rev-vdW-DF2 predicts that TiHCpCl2 adsorbed on Al-terminated γ-TiAl(110) has a longest C-C bond length in the adsorbate of 1.43 Å, a maximum Ti-Cl bond length within the adsorbate of 2.58 Å and an intramolecular Ti–H bond length of the adsorbed species of 2.13 Å. r2SCAN meta-GGA predicts that bismuth at the Σ3 (111)[1-10] symmetric tilt grain boundary in fcc copper (0.66 nm² per solute atom) (remark: only its sign was checked against measurements) has a ΔW_sep per solute atom (Rice-Wang), solute at the most stable site of either fracture surface, negative for embrittlement of -2.82 eV and a change in work of separation per unit area (solute at its most stable site on either fracture surface) of -0.68 J m⁻². scalar-relativistic Hartree-Fock gives an isolated pair of neutral Ru and Hg atoms (lowest electronic state found, head-on collision, by centre-of-mass energy) (remark: not checked against measurements) a turning-point distance for a collision energy of 1000 eV of 0.744 Å and a turning-point distance for a collision energy of 3000 eV of 0.545 Å. LAK on r2SCAN geometries predicts that a Ga atom (bonded to 5 O; 3.72 Å from the defect) at interstitial H (charge +1; as a hydroxyl; nearest metals Zn at 2.4 Å, Zn at 2.4 Å, In at 2.5 Å, Ga at 2.6 Å and Ga at 2.9 Å) in amorphous InGaZnO4 cooled from the melt at 3 K/ps (remark: such values missed their lab check; a learned potential made the glass; includes a lasting rearrangement of the glass) has a ⁷¹Ga quadrupole coupling C_Q (eQV_zz/h) of -7.4 MHz. HSE06 hybrid DFT gives wurtzite AlN carrying Zn on the cation sublattice at 2.08% site occupancy and O on the anion sublattice at 2.08% site occupancy (zero stress, one Al47ZnN47O special quasirandom structure (SQS)) (remark: not checked against measurements) an a-axis lattice parameter of 3.107 Å and a lattice parameter c of 4.973 Å. r2SCAN+rVV10 predicts that a pseudomorphic Pb overlayer on Nb(100) (2-layer film) has an E_vac − EF of 4.05 eV, a nearest-neighbor distance from the first layer to substrate Nb of 3.08 Å, a Bader atomic charge averaged over the first layer of -0.37 e and an abs(μ_spin) per atom (Hirshfeld, top layer) of 0.00 Bohr magnetons. DD-PBE0 + transition-state theory with r2SCAN prefactors gives an O vacancy in amorphous Ga2O3 (180-atom sample no. 7) (remark: a learned potential made the glass; not checked against measurements; corrected for the glass's own relaxation) an activation energy Ea for diffusion of the defect with charge +2 between 100 and 400 °C of 1.69 eV and a log₁₀(D₀ / cm² s⁻¹) for charge state +2, 100–400 °C of -0.7. ωB97M-V//ωB97X-D3(BJ) predicts that the gas-phase dissociation AlMe2(SMe) → AlMe(SMe) + CH3 (remark: not checked against measurements) has a bond dissociation energy at 0 K of 3.60 eV. rev-vdW-DF2//r2SCAN+rVV10 predicts that the reaction [CH3O]* + Ru(EtCp)2 → EtCp* + [CH3O]Ru(EtCp) (Ru(EtCp)2 = bis(ethylcyclopentadienyl)ruthenium) at a full inhibitor layer of trimethoxy(propyl)silane (bound by Si(nPr)(OMe)3 → SiC5H13O2* + CH3O*; 1.7 per nm²), less one molecule per cell, on bare TiN(100) (1.78 nm² cell) (remark: not checked against measurements) has a ΔE_rxn (separated reactants → separated products) of 2.35 eV. HSE06 hybrid DFT predicts that polar orthorhombic HfO2 whose cation sites are 6.25% La and 6.25% Sc, with 3.12% of the O sites vacant to compensate (unstressed, one Hf28La2Sc2O62 special quasi-random structure, single-domain, long axis labelled 1, positive 3 along the polarization relative to the fluorite parent phase) (remark: not checked against measurements) has a piezoelectric modulus e33 of -1.43 C/m², a piezoelectric modulus e31 of -1.65 C/m², a piezoelectric modulus e32 of -1.56 C/m², a piezoelectric modulus e15 of -0.30 C/m² and a piezoelectric modulus e24 of 0.41 C/m². RPBE on rescaled r2SCAN geometries gives F trapped at a vacancy of Al in NbAl3 (space group I4/mmm) (the lowest of the inequivalent Al sites, F next to 1 Al and 2 Nb, including the vacancy's formation, F taken from F2 gas, removed Al referred to the pure element) (remark: not checked against measurements) a heat of solution without zero-point correction of 0.40 eV and a ZPE-corrected solution energy (ZPE from r2SCAN) of 0.43 eV. transition-state theory on PBE0-D3(BJ) with Lindemann falloff gives the gas-phase reaction AlH2(MeCp) → AlH + MeCpH (MeCpH: 1-methylcyclopentadiene) (remark: the same calculation in ωB97M-V missed its lab check on main-group rates; the saddle lies below the separated products; a bond opens before this saddle, over an unknown barrier) a log₁₀ kub (s⁻¹), upper bound at T = 300 °C and p(N2) = 100 Pa of -5.6. HSE06 hybrid DFT gives polar orthorhombic (Pca21) Hf0.5Zr0.5O2 with Ni on 6.25% of the cation sites and compensating vacancies on 3.12% of the O sites (zero stress, one Hf15Zr15Ni2O62 special quasirandom structure (SQS)) (remark: not checked against measurements) an average ion-clamped dielectric constant ε∞ of 4.49. r2SCAN-D4//ωB97X-D3(BJ) gives the gas-phase dissociation HfF2(NMe2)2 → HfF2(NMe2) + NMe2 (remark: not checked against measurements) a bond dissociation energy at 0 K of 3.78 eV. rev-vdW-DF2 predicts that the reaction CHCHCHC* + O* → CCHCHC* + OH* on Rh(111) has a transition-state C–H bond length for the bond being broken of 1.42 Å, a H-O bond length in the transition state (forming bond) of 1.30 Å, a modulus of the imaginary harmonic frequency of the transition structure on a rigid slab of 1710 1/cm, a q_Bader(ads) at the TS of -1.17 e and a zero-point energy contribution to the forward activation barrier of -0.15 eV. rev-vdW-DF2 gives Mo(C6H6)(CO)2 adsorbed on the Mo(110) surface a shortest bond between an Mo atom of the adsorbate and an Mo atom of the surface of 2.57 Å, a closest C(ads)–Mo(surf) contact of 2.09 Å, a closest O(ads)–Mo(surf) contact of 2.13 Å, a maximum Mo-C bond length within the adsorbate of 2.37 Å, a longest C-C bond length in the adsorbate of 1.43 Å and an intramolecular C–O bond length of the adsorbed species of 1.37 Å.